## CuAu-I ordered In0.5Ga0.5As, Si_Ga–V_Ga complex, alloy in an ordered configuration
r²SCAN results
remark: Si_Ga–v_Ga(-2) can rearrange into a lower defect; Si_Ga–v_Ga can rearrange into a lower defect; v_Ga can rearrange into a lower defect
binding energy (positive if they attract) (Si_Ga(+1) + v_Ga(-3) → Si_Ga–v_Ga(-2)): 0.86 eV